Calculated properties

rhombohedral CoNiO₆Ti₂ (R3, rhombohedral), point defect Co_Ti⁰ (site 1 of 2), 40-atom cell / DFT-PBEsol (remark: not the ground state) / avg. 1NN radial relaxation around the defect (+ outward, − inward) -0.018 Å / largest displacement magnitude among host-lattice atoms 0.116 Å
tetragonal B₄C₄LaY (P4/m, tetragonal), point defect La_Y⁰, 40-atom cell / DFT-PBEsol / avg. 1NN radial relaxation around the defect (+ outward, − inward) 0.039 Å / largest displacement magnitude among host-lattice atoms 0.051 Å
orthorhombic O₄SiSn (Cmmm, orthorhombic), point defect Si_Sn⁰, 24-atom cell / DFT-PBE / avg. 1NN radial relaxation around the defect (+ outward, − inward) -0.168 Å / largest displacement magnitude among host-lattice atoms 0.241 Å
orthorhombic N₃PTi (Amm2, orthorhombic), point defect Vac_P⁰, 30-atom cell / DFT-PBEsol / avg. 1NN radial relaxation around the defect (+ outward, − inward) -0.046 Å / largest displacement magnitude among host-lattice atoms 0.978 Å
CuAu-ordered AlAs₂In (P4̄m2, tetragonal), point defect Vac_As⁰, 32-atom cell / DFT-PBE / avg. 1NN radial relaxation around the defect (+ outward, − inward) -0.115 Å / largest displacement magnitude among host-lattice atoms 0.558 Å
monoclinic AlO₆Sc₂Y (Cm, monoclinic), point defect Y_Sc⁰ (site 1 of 2), 30-atom cell / DFT-PBEsol / avg. 1NN radial relaxation around the defect (+ outward, − inward) 0.089 Å / largest displacement magnitude among host-lattice atoms 0.203 Å
rhombohedral La₅O₉Y (R3, rhombohedral), point defect Vac_La⁰ (site 3 of 3), 30-atom cell / DFT-PBEsol / avg. 1NN radial relaxation around the defect (+ outward, − inward) 0.158 Å / largest displacement magnitude among host-lattice atoms 0.264 Å
cubic Ge₄Si₃Sn (P4̄3m, cubic), point defect Vac_Sn⁰, 32-atom cell / DFT-r2SCAN / avg. 1NN radial relaxation around the defect (+ outward, − inward) -0.264 Å / largest displacement magnitude among host-lattice atoms 0.264 Å
Ge3Si3N8 (P-6), neutral Ge-on-Si antisite, 28-atom cell / DFT-PBE / avg. 1NN radial relaxation around the defect (+ outward, − inward) 0.085 Å / largest displacement magnitude among host-lattice atoms 0.097 Å
tetragonal C₄HfNb₂Ta (P4mm, tetragonal), point defect Vac_Nb⁰ (site 1 of 2), 32-atom cell / DFT-r2SCAN / avg. 1NN radial relaxation around the defect (+ outward, − inward) 0.032 Å / largest displacement magnitude among host-lattice atoms 0.078 Å
trigonal HfS₄Zr (P3̄m1, trigonal), point defect Vac_Zr⁰, 24-atom cell / PBE+D3(BJ) / avg. 1NN radial relaxation around the defect (+ outward, − inward) -0.044 Å / largest displacement magnitude among host-lattice atoms 0.070 Å
trigonal NTiW (P3m1, trigonal), point defect Vac_Ti⁰, 27-atom cell / DFT-PBE / avg. 1NN radial relaxation around the defect (+ outward, − inward) 0.015 Å / largest displacement magnitude among host-lattice atoms 0.053 Å
rhombohedral CdO₆Sn₂Zn (R3, rhombohedral), point defect Zn_Cd⁰, 40-atom cell / DFT-PBEsol / avg. 1NN radial relaxation around the defect (+ outward, − inward) -0.099 Å / largest displacement magnitude among host-lattice atoms 0.152 Å
hexagonal CMoNTa (P6̄m2, hexagonal), point defect Vac_C⁰, 32-atom cell / DFT-r2SCAN / avg. 1NN radial relaxation around the defect (+ outward, − inward) 0.076 Å / largest displacement magnitude among host-lattice atoms 0.143 Å
trigonal CdS₄Se₂Zn₅ (P3m1, trigonal), point defect Vac_Se⁰ (next to 4 Zn), 36-atom cell / DFT-PBE / avg. 1NN radial relaxation around the defect (+ outward, − inward) -0.193 Å / largest displacement magnitude among host-lattice atoms 0.690 Å
trigonal C₂InV (P3m1, trigonal), point defect Va_V⁰, 36-atom cell / DFT-PBEsol / avg. 1NN radial relaxation around the defect (+ outward, − inward) 0.512 Å / largest displacement magnitude among host-lattice atoms 1.132 Å
hexagonal Al₉CoEuPd (P6̄m2, hexagonal), point defect Co_Al⁰ (10-fold site), 24-atom cell / DFT-PBEsol / avg. 1NN radial relaxation around the defect (+ outward, − inward) -0.144 Å / largest displacement magnitude among host-lattice atoms 0.350 Å
rhombohedral GeMgN₂ (R3m, rhombohedral), point defect Vac_N⁰ (next to 3 Ge and 1 Mg), 28-atom cell / DFT-r2SCAN / avg. 1NN radial relaxation around the defect (+ outward, − inward) -0.002 Å / largest displacement magnitude among host-lattice atoms 0.054 Å
orthorhombic AlCu₂InO₄ (Pnnm, orthorhombic), point defect In_Al⁰, 32-atom cell / DFT-PBE / avg. 1NN radial relaxation around the defect (+ outward, − inward) 0.182 Å / largest displacement magnitude among host-lattice atoms 0.214 Å
InGa2Al2As5 (Cm), neutral As vacancy (next to 1 Al and 3 In), 30-atom cell / DFT-PBEsol / avg. 1NN radial relaxation around the defect (+ outward, − inward) -0.377 Å / largest displacement magnitude among host-lattice atoms 0.599 Å
monoclinic GeN₄Si₂ (Pm, monoclinic), point defect Vac_N⁰ (site 4 of 8), 28-atom cell / DFT (LDA) / avg. 1NN radial relaxation around the defect (+ outward, − inward) -0.071 Å / largest displacement magnitude among host-lattice atoms 0.152 Å
orthorhombic Se₈TaW₃ (Pmm2, orthorhombic), point defect Vac_W⁰ (site 3 of 3), 24-atom cell / PBE+D3(BJ) / avg. 1NN radial relaxation around the defect (+ outward, − inward) 0.020 Å / largest displacement magnitude among host-lattice atoms 0.121 Å
orthorhombic MoNb₂Se₈W (Pmm2, orthorhombic), point defect Vac_Se⁰ (next to 2 Mo and 1 Nb), 24-atom cell / r2SCAN+D3(BJ) / avg. 1NN radial relaxation around the defect (+ outward, − inward) -0.139 Å / largest displacement magnitude among host-lattice atoms 0.203 Å
Hf3ZrO8 (I-42m), neutral Hf vacancy (site 2 of 2), 24-atom cell / DFT-PBE / avg. 1NN radial relaxation around the defect (+ outward, − inward) 0.130 Å / largest displacement magnitude among host-lattice atoms 0.212 Å